According to HSE06, interstitial Co in zinc-blende SiGe (F-43m) (an ordered alloy, in the lowest form on its migration path) (remark: a rival form or path lies close; not checked against measurements) has a relaxation volume in charge state +1 with the Fermi level at the valence band maximum of 5.8 Å3 and a defect relaxation volume in charge state +1 at E_F = E_CBM of 3.0 Å3. At the r2SCAN level, the point defect Hg_Ga in beta-gallia (lowest-energy structure taken separately for each charge) (remark: not checked against measurements) shows a relaxation volume in charge state +1 with the Fermi level at the valence band maximum of 9.6 Å3 and a defect relaxation volume in charge state +1 at E_F = E_CBM of 16.8 Å3. According to RPBE, V_W–Al_W in body-centered cubic wolfram (in the lowest-lying minimum on its diffusion path) (remark: the same calculation in PBEsol missed its lab check) has an Ω_rel of -6.4 Å3. At the HSE06 level, the point defect Mg_i in 3C-carborundum (in the lowest-lying minimum on its diffusion path) (remark: not checked against measurements) shows a relaxation volume in charge state +2 with the Fermi level at the valence band maximum of 13.0 Å3 and a defect relaxation volume in charge state +2 at E_F = E_CBM of 12.1 Å3. At the r2SCAN level, Al on Si's site in B20 CoSi (P213) (remark: not checked against measurements) shows an Ω_rel of 2.3 Å3, a rate of change of formation energy with (001) in-plane biaxial tensile strain of -44 meV/% and a dE_f/dε (uniaxial stress ∥ [100], tensile ε > 0) of -16 meV/%. According to HSE06, N_O–C_Al in α-aluminium oxide (lowest-energy structure taken separately for each charge) (remark: not checked against measurements) has a relaxation volume in charge state -2 with the Fermi level at the valence band maximum of 11.0 Å3, a defect relaxation volume in charge state -2 at E_F = E_CBM of -5.4 Å3, a rate of change of the formation energy with equibiaxial tensile strain in (001), charge -2, Fermi level at the top of the valence band of -418 meV/%, a rate of change of the formation energy with uniaxial-stress tensile strain along [100], q = -2, Fermi energy at the valence band edge, lowest value over orientations of -180 meV/% and a formation energy change per unit tensile strain under [100] uniaxial stress, highest value over orientations, q = -2, E_F at the valence band maximum of -86 meV/%. According to r2SCAN, the point defect H_i in nickel monosilicide (NiSi) (Pnma) has a relaxation volume in a 192-site supercell of 3.3 Å3, a minimum interatomic distance between the defect atom and Ni of 1.67 Å and a Q_Bader(H), defect atom of -0.29 e. At the r2SCAN level, the point defect Al_i in nickel monoaluminide (NiAl) (Pm-3m) (remark: a host atom left its site as it relaxed; may depend on the cell's size) shows a relaxation volume in a 216-site supercell of 26.4 Å3, a minimum interatomic distance between the defect atom and Ni of 2.25 Å and a Q_Bader(Al), defect atom of 0.93 e. At the PBEsol level, Ta on Ti's site in α-Ti (P63/mmc) (remark: this method missed its lab check) shows an Ω_rel of 1.3 Å3, a rate of change of formation energy with (001) in-plane biaxial tensile strain of 4 meV/% and a dE_f/dε (uniaxial stress ∥ [100], tensile ε > 0) of 1 meV/%. According to r2SCAN, the point defect Cu_Zr in monoclinic zirconium oxide (lowest-energy structure taken separately for each charge) (remark: the spin is unsure; not checked against measurements) has a relaxation volume in charge state -1 with the Fermi level at the valence band maximum of -1.6 Å3, a defect relaxation volume in charge state -1 at E_F = E_CBM of -1.7 Å3, a rate of change of the formation energy with equibiaxial tensile strain in (001), charge -1, Fermi level at the top of the valence band of -18 meV/% and a strain coefficient of the formation energy for uniaxial stress along [100], tension positive, charge state q = -1, E_F = VBM of 4 meV/%. According to HSE06, Li on C's site in C (Fd-3m) (in its lowest form at each charge) (remark: the spin is unsure) has an Ω_rel at q = 0 of 5.7 Å3, a lowest (most negative or least positive) strain derivative of the formation energy among defect orientations, (001) biaxial tension, q = 0 of -295 meV/%, a (dE_f/dε_∥)_max over orientations, (001) biaxial strain, tension positive, q = 0 of -291 meV/%, a dE_f/dε for uniaxial stress ∥ [110] (ε > 0 in tension, q = 0, min. over orientations) of -170 meV/% and a highest slope of formation energy vs. tensile strain among defect orientations, uniaxial stress along [110], charge 0 of -119 meV/%. At the r2SCAN level, the point defect V_Al in Al2Ti (Cmmm) (Al on Wyckoff site 2d, axes chosen so that a < b) shows a relaxation volume in a 216-site supercell of -3.7 Å3 and a d_min(vacancy–Al) of 2.72 Å. According to DD-r²SCAN, V_Al–Hf_Al in w-aluminium nitride (lowest-energy structure taken separately for each charge) (remark: not checked against measurements) has an Ω_rel at q = 0 of 9.7 Å3, a strain derivative of the formation energy in charge state 0 under tensile biaxial strain in the (001) plane of -368 meV/%, a dE_f/dε for uniaxial stress ∥ [100] (ε > 0 in tension, q = 0, min. over orientations) of -136 meV/% and a highest slope of formation energy vs. tensile strain among defect orientations, uniaxial stress along [100], charge 0 of -129 meV/%. At the DD-r²SCAN level, the point defect Ru_i in zinc blende gallium(III) arsenide (lowest-energy structure taken separately for each charge) shows a relaxation volume in charge state +1 with the Fermi level at the valence band maximum of 7.5 Å3, a defect relaxation volume in charge state +1 at E_F = E_CBM of 25.8 Å3, a minimum dE_f/dε over defect orientations for biaxial tensile strain in the (001) plane, q = +1, E_F at the VBM of -76 meV/%, a biaxial strain coefficient of the defect formation energy ((001) plane, tensile positive), highest value over all orientations, charge state +1, Fermi energy at the valence-band edge of 32 meV/%, a rate of change of the formation energy with uniaxial-stress tensile strain along [110], q = +1, Fermi energy at the valence band edge, lowest value over orientations of -38 meV/% and a formation energy change per unit tensile strain under [110] uniaxial stress, highest value over orientations, q = +1, E_F at the valence band maximum of 16 meV/%. According to HSE06, F on O's site next to a vacancy of Mg in MgO (Fm-3m) (in its lowest form at each charge) (remark: not checked against measurements) has a relaxation volume in charge state -1 with the Fermi level at the valence band maximum of 2.7 Å3, a defect relaxation volume in charge state -1 at E_F = E_CBM of -7.6 Å3, a minimum dE_f/dε over defect orientations for biaxial tensile strain in the (001) plane, q = -1, E_F at the VBM of -63 meV/%, a biaxial strain coefficient of the defect formation energy ((001) plane, tensile positive), highest value over all orientations, charge state -1, Fermi energy at the valence-band edge of -26 meV/%, a rate of change of the formation energy with uniaxial-stress tensile strain along [110], q = -1, Fermi energy at the valence band edge, lowest value over orientations of -30 meV/% and a formation energy change per unit tensile strain under [110] uniaxial stress, highest value over orientations, q = -1, E_F at the valence band maximum of -12 meV/%. According to DD-r²SCAN, H_i–N_O in hexagonal lanthanum(III) oxide (P-3m1) (lowest-energy structure taken separately for each charge) (remark: the pair may not be bound; not checked against measurements) has a relaxation volume in charge state -2 with the Fermi level at the valence band maximum of 7.8 Å3, a defect relaxation volume in charge state -2 at E_F = E_CBM of 6.8 Å3, a rate of change of the formation energy with equibiaxial tensile strain in (001), charge -2, Fermi level at the top of the valence band of -129 meV/% and a strain coefficient of the formation energy for uniaxial stress along [100], tension positive, charge state q = -2, E_F = VBM of -25 meV/%. According to RPBE, the point defect Au_Ti in rock salt titanium monocarbide (Fm-3m) (remark: not checked against measurements) has an Ω_rel of 3.7 Å3, a rate of change of formation energy with (001) in-plane biaxial tensile strain of -83 meV/% and a dE_f/dε (uniaxial stress ∥ [100], tensile ε > 0) of -33 meV/%. At the r2SCAN level, interstitial B in rock-salt ZrN (Fm-3m) (in the lowest form on its migration path) (remark: a rival form or path lies close; not checked against measurements) shows an Ω_rel of 13.6 Å3. At the r2SCAN level, the point defect P_Si in tungsten silicide (WSi2) (I4/mmm) shows a relaxation volume in a 225-site supercell of -0.6 Å3, a minimum interatomic distance between the defect atom and W of 2.56 Å and a Q_Bader(P), defect atom of -0.79 e. According to DD-r²SCAN, the point defect Be_Si in diamond cubic elemental silicon (lowest-energy structure taken separately for each charge) has a relaxation volume in charge state -1 with the Fermi level at the valence band maximum of -6.4 Å3, a defect relaxation volume in charge state -1 at E_F = E_CBM of -3.7 Å3, a rate of change of the formation energy with equibiaxial tensile strain in (001), charge -1, Fermi level at the top of the valence band of 50 meV/%, a rate of change of the formation energy with uniaxial-stress tensile strain along [110], q = -1, Fermi energy at the valence band edge, lowest value over orientations of -1 meV/% and a formation energy change per unit tensile strain under [110] uniaxial stress, highest value over orientations, q = -1, E_F at the valence band maximum of 48 meV/%. At the PBEsol level, vanadium (V, which isn't a vacancy) on Mo's site next to a vacancy of Mo in Mo (Im-3m) (in the lowest form on its migration path) (remark: a rival form or path lies close; this method missed its lab check) shows an Ω_rel of -8.1 Å3. According to DD-r²SCAN, Sn_Ga–N_O in indium gallium zinc oxide (InGaZnO4) (P2/m) (ordered cations, ground-state configuration in each charge state) (remark: not checked against measurements) has an Ω_rel at q = 0 of 9.2 Å3, a strain derivative of the formation energy in charge state 0 under tensile biaxial strain in the (001) plane of -41 meV/% and a strain coefficient of the formation energy for uniaxial stress along [100], tension positive, charge state q = 0 of -5 meV/%. According to r2SCAN, the point defect P_O in α-quartz silicon dioxide (P3221) (lowest-energy structure taken separately for each charge) (remark: not checked against measurements) has a relaxation volume in charge state -1 with the Fermi level at the valence band maximum of 29.2 Å3, a defect relaxation volume in charge state -1 at E_F = E_CBM of 14.3 Å3, a rate of change of the formation energy with equibiaxial tensile strain in (001), charge -1, Fermi level at the top of the valence band of -135 meV/%, a rate of change of the formation energy with uniaxial-stress tensile strain along [100], q = -1, Fermi energy at the valence band edge, lowest value over orientations of -84 meV/% and a formation energy change per unit tensile strain under [100] uniaxial stress, highest value over orientations, q = -1, E_F at the valence band maximum of -40 meV/%. At the r2SCAN level, chlorine displaced off-center from the molybdenum lattice site in Mo3Al (Pm-3n) shows a relaxation volume in a 216-site supercell of 3.5 Å3, a minimum interatomic distance between the defect atom and Al of 2.46 Å, a distance of the Cl defect atom from the centre of its site of 0.73 Å and a Q_Bader(Cl), defect atom of -1.00 e.